r2SCAN+rVV10 run on Br4IIn (C2/c) finished: band centre from the valence band top (filled shells, Br 4p) = -2.11 eV
DFT (r2SCAN) run on ScSnTa (P4/nmm) finished: interband ε2 (0.5 eV) = 29, interband ε2 (0.75 eV) = 23, interband ε2 (1 eV) = 21, interband ε2 (1.25 eV) = 20, interband ε2 (1.5 eV) = 26, interband ε2 (2 eV) = 22
DFT (r2SCAN) run on Ba2InO6Pt (R-3m) finished: volume = 14.8 Å³ per atom
hybrid DFT (HSE06) run on AsBi2PY4 (P2/m) finished: calculated band gap with spin-orbit coupling = 0.00 eV
DFT (r2SCAN) run on AgBa4In (P4/mmm) finished: magnetisation = 0.044 T, spin polarisation at Fermi level = -28 %
DFT (r2SCAN) run on Ga2NiPt9 (P4/mmm) finished: formation energy = -0.31 eV per atom
r2SCAN+rVV10 shifted to the HSE06 gap run on Cl6KPuTl (P-31c) finished: calculated onset above band gap = 0.08 eV, onset of direct absorption at 10 per μm = 4.53 eV, direct absorption at 589 nm = 0.00 per μm, efficiency of an ideal solar cell 0.5 μm thick by direct absorption = 17.5 %
r2SCAN+rVV10 shifted to the HSE06 gap run on C5H8NO3PS (P21/c) finished: onset of direct absorption at 1 per μm = 3.68 eV, calculated onset above band gap = 0.09 eV, onset of direct absorption at 10 per μm = 5.51 eV, direct absorption at 589 nm = 0.00 per μm, efficiency of an ideal solar cell 0.5 μm thick by direct absorption = 0.6 %